First-principles data

According to DFT-LDA, trigonal NbVS3Te (P3m1) has a DOS near EF (about ±0.2 eV) of 0.786 states/eV per atom, a near-EF spin polarization of -0.35 % and a largest single-site spin moment (m_max) of 0.403 μ_B. According to TPSS, trigonal Y6O (P-31m) has a DOS near EF (about ±0.2 eV) of 1.431 states/eV per atom. According to r²SCAN, CrB-type nickel monoboride (uniaxially strained by -4.5% along [010], zero transverse strain) has a DOS near EF (about ±0.2 eV) of 0.271 states/eV per atom, a mean carrier speed at the Fermi energy of 4.753 10⁵ m/s, a strain energy of 29.67 meV atom⁻¹ and an applied uniaxial stress (σ > 0 for tension) of -28.58 GPa. At the r²SCAN+SOC level, rhombohedral Sn2GePb5 (R3m) shows a DOS near EF (about ±0.2 eV) of 0.188 states/eV per atom. According to HSE, tetragonal TiMoN (P4/nmm) (lattice parameters set to HfMoN values) has a DOS near EF (about ±0.2 eV) of 0.446 states/eV per atom. At the WC level, TiCoAl (I4mm) (-0.5% uniaxial strain along [001]) shows a DOS near EF (about ±0.2 eV) of 0.963 states/eV per atom and a mean carrier speed at the Fermi energy of 2.220 10⁵ m/s. According to r²SCAN, Cu4As (I4/m) (-1.2% uniaxial strain along [110]) has a DOS near EF (about ±0.2 eV) of 0.285 states/eV per atom, a strain energy of 0.462 meV atom⁻¹ and an applied uniaxial stress (σ > 0 for tension) of -1.023 GPa. At the AM05 level, Cu2As (Fm-3m) shows a DOS near EF (about ±0.2 eV) of 0.379 states/eV per atom and a mean carrier speed at the Fermi energy of 8.229 10⁵ m/s. According to r²SCAN, rhombohedral Ga2Al3N3P2 (R3m) (P = 5 GPa) has a DOS near EF (about ±0.2 eV) of 0.063 states/eV per atom. According to SCAN, orthorhombic ZrNiSi (Imma) has a DOS near EF (about ±0.2 eV) of 0.853 states/eV per atom. According to HISS, Hg4SSe2Te (P2/m) (remark: doubtful) has a DOS near EF (about ±0.2 eV) of 0.352 states/eV per atom. At the MS-PBEl level, Mg3Cu2Zn (Cmmm) (on the lattice of Mg3Au2Zn) shows a DOS near EF (about ±0.2 eV) of 0.306 states/eV per atom. According to HSE, hexagonal zirconium disilicide (ZrSi2) (P6_222) has a DOS near EF (about ±0.2 eV) of 0.333 states/eV per atom. According to r²SCAN, ScSbS2 (C2/c) has a DOS near EF (about ±0.2 eV) of 0.144 states/eV per atom. According to HSE, tetragonal TaCu2Al (P4/mmm) (remark: doubtful) has a DOS near EF (about ±0.2 eV) of 0.396 states/eV per atom and a mean carrier speed at the Fermi energy of 7.310 10⁵ m/s. At the r²SCAN level, cubic TiCu4Al (F-43m) shows a DOS near EF (about ±0.2 eV) of 0.851 states/eV per atom, a Drude plasma energy ħω_p averaged over directions of 3.255 eV and a directionally averaged resistivity–mean free path product of 12.98 10⁻¹⁶ Ω m². According to PBEsol+SOC, BaCo2Ge2 (I4/mmm) (on the lattice of CaCo2Ge2) has a DOS near EF (about ±0.2 eV) of 0.588 states/eV per atom. According to r²SCAN, tetragonal LaSc2Si3 (P4/mmm) has a DOS near EF (about ±0.2 eV) of 0.718 states/eV per atom, a Drude plasma energy ħω_p averaged over directions of 2.976 eV, an in-plane Drude plasma frequency of 2.404 eV, a bare c-axis plasma frequency ωp,c of 3.876 eV, a directionally averaged resistivity–mean free path product of 17.94 10⁻¹⁶ Ω m² and a (ρλ)_ab of 26.55 10⁻¹⁶ Ω m². At the optPBE-vdW level, Ti3NbRu4 (Pmmm) shows a DOS near EF (about ±0.2 eV) of 0.551 states/eV per atom. At the HISS level, Sn3STe5 (P3m1) shows a DOS near EF (about ±0.2 eV) of 0.457 states/eV per atom. According to HSE, tetragonal SrTaPt (P4/nmm) has a DOS near EF (about ±0.2 eV) of 0.667 states/eV per atom, a shear modulus (VRH average) of 30.73 GPa, a polycrystalline Young's modulus (Hill) of 80.82 GPa, a C11 of 157.0 GPa, a C12 of 64.73 GPa and a C13 of 45.73 GPa. According to SCAN, rhombohedral YPt2Al (R-3m) has a DOS near EF (about ±0.2 eV) of 0.461 states/eV per atom and a mean carrier speed at the Fermi energy of 6.502 10⁵ m/s. According to HSE, Mg5Zr3 (I4/mmm) has a DOS near EF (about ±0.2 eV) of 0.763 states/eV per atom. At the r²SCAN+D3(BJ) level, rhombohedral WRu3Ge4 (R3) shows a DOS near EF (about ±0.2 eV) of 0.636 states/eV per atom. According to r²SCAN+SOC, orthorhombic WMoIrCo (Pmmm) ((001) biaxial strain, ε = +2.4%) has a DOS near EF (about ±0.2 eV) of 0.519 states/eV per atom, a mean carrier speed at the Fermi energy of 5.830 10⁵ m/s, a strain energy of 25.81 meV atom⁻¹ and a mean in-plane stress (negative in compression) of 12.09 GPa. At the optB88-vdW level, monoclinic MnFe2Ni3 (P2/m) shows a DOS near EF (about ±0.2 eV) of 1.040 states/eV per atom, a near-EF spin polarization of 22.63 % and a largest single-site spin moment (m_max) of 2.397 μ_B. According to HSE, SrPt2Zn3 (P6/mmm) (+3.38% shear strain between [11-20] and [1-100]) has a DOS near EF (about ±0.2 eV) of 0.321 states/eV per atom, a strain energy of 2.555 meV atom⁻¹ and a shear stress of 1.264 GPa. According to optB86b-vdW, L1₂-ordered Pt3Ag has a DOS near EF (about ±0.2 eV) of 0.916 states/eV per atom. At the SCAN+rVV10 level, ScTe (P4/nmm) shows a DOS near EF (about ±0.2 eV) of 0.605 states/eV per atom, a mean carrier speed at the Fermi energy of 3.952 10⁵ m/s and an energy relative to the NiAs-type phase of 51.18 meV atom⁻¹. At the r²SCAN level, Lu2CoNi3 (R-3m) shows a DOS near EF (about ±0.2 eV) of 0.678 states/eV per atom, a near-EF spin polarization of -25.92 % and a largest single-site spin moment (m_max) of 1.618 μ_B. According to r²SCAN, cubic TiNiCoAl (F-43m) (remark: doubtful: a missing or small moment may come from starting with too little spin, or none) has a DOS near EF (about ±0.2 eV) of 0.879 states/eV per atom and a mean carrier speed at the Fermi energy of 2.751 10⁵ m/s. At the rVV10 level, triclinic Hg3Bi2I2 (P-1) (remark: doubtful: it relaxed to a cell whose proportions differ from the given one's by over 8%) shows a DOS near EF (about ±0.2 eV) of 0.074 states/eV per atom, a shear modulus (VRH average) of 5.83 GPa, a polycrystalline Young's modulus (Hill) of 15.94 GPa and a ν (Hill average) of 0.366.